DFT results

KAgLa₂Cd₂F₁₂ (space group P6̄) was studied in vdW-DF2 (remark: doubtful: it includes the strain energy of another functional's geometry), where its mixing enthalpy with respect to P6̄ KLaCdF₆ and P6̄ AgLaCdF₆ equals -0.171 meV/atom.